Calculated properties

Within DFT-r2SCAN, S3 Sc1 Y1(001) surface (#62) (terminated by 2 S over S) is found to have a tensile surface stress averaged over directions of 1.3 N/m. The (110) surface of IrSn2 (Fm-3m) (ending in half a plane of IrSn2 over IrSn2) was studied in DFT-r2SCAN, where its tensile surface stress averaged over directions equals 1.5 N/m. ordered Mg₀.₂₅Hg₀.₅Cd₀.₂₅Te(102) surface (#121) (terminated by MgHg₂CdTe₄ over MgHg₂CdTe₄) was studied in r2SCAN+rVV10, where its tensile surface stress averaged over directions equals 0.3 N/m. Ca1 Rh2 Si2(103) surface (#139) (terminated by Rh over Si) was studied in DFT-r2SCAN, where its tensile surface stress averaged over directions equals -0.4 N/m. Within DFT-r2SCAN, Hf1 Mg1 Zn4(0001) surface (#191) (terminated by half a plane of Mg over 2 Zn) is found to have a tensile surface stress averaged over directions of 0.1 N/m. Within r2SCAN+rVV10, S2 Si1 Sr2 Te2(101̄) surface (#11) (terminated by Sr over Te) is found to have a tensile surface stress averaged over directions of 0.2 N/m. Co1 O5 Zn4(112̄0) surface (#156) (terminated by Co1 O5 Zn4 over Co1 O5 Zn4, pattern: 2 of 2 that end so) was studied in r2SCAN+U, where its tensile surface stress averaged over directions equals -0.6 N/m. Within r2SCAN+rVV10, Sb1 Se3 Te1(110) surface (#11) (terminated by Se over 2 Se) is found to have a tensile surface stress averaged over directions of -0.3 N/m.